DFT results

## Langmuir–Hinshelwood step cyclo[C(CH2CH3)(O)CHCHCHCH](a) + O(a) → cyclo[C(CH2CH3)(O)CHCCHCH](a) + OH(a) over Ir(100)
rev-vdW-DF2 results
remark: the barrier may be too low, as DFT didn't follow the whole path
C-H separation at the saddle point for the dissociating bond: 1.63 Å
dTS(H-O), forming bond: 1.06 Å
TS imaginary mode frequency with a frozen slab (absolute value): 154 cm⁻¹
transition-state net Bader charge of the adsorbate: -1.12 e
zero-point energy correction to the forward activation energy: -0.12 eV

## the reaction Rh(cod)(Cp)* → Rh(cyclo[CCH2CH2CHCHCH2CH2CH])(Cp)* + H* on Rh(211) precovered with 7.9 O per nm², 1.78 nm² cell, cod: 1,5-cyclooctadiene
rev-vdW-DF2 results
remark: the barrier may be too high, as the path starts above the reactants' lowest state; the layer rearranges into a higher form than its reference, and a lower one may exist
C-H separation at the saddle point for the dissociating bond: 1.58 Å
TS imaginary mode frequency with a frozen slab (absolute value): 640 cm⁻¹
transition-state net Bader charge of the adsorbate: 0.38 e
zero-point energy correction to the forward activation energy: -0.16 eV

## the reaction Ru(tmm)(CO)3* → Ru(CH2C(CH)CH2)(CO)3* + H* on Ru(10-15) precovered with 8.9 NH per nm², 1.69 nm² cell, tmm: trimethylenemethane
rev-vdW-DF2 results
C-H separation at the saddle point for the dissociating bond: 1.24 Å
TS imaginary mode frequency with a frozen slab (absolute value): 460 cm⁻¹
transition-state net Bader charge of the adsorbate: -1.08 e
zero-point energy correction to the forward activation energy: -0.14 eV

## the reaction MoO2(acac)2* → MoO2(CH3C(O)CC(CH3)O)(acac)* + H* on Mo(110) precovered with 14.3 Zn per nm², 1.75 nm² cell, acac: acetylacetonate
rev-vdW-DF2 results
C-H separation at the saddle point for the dissociating bond: 1.66 Å
TS imaginary mode frequency with a frozen slab (absolute value): 984 cm⁻¹
transition-state net Bader charge of the adsorbate: -1.38 e
zero-point energy correction to the forward activation energy: -0.22 eV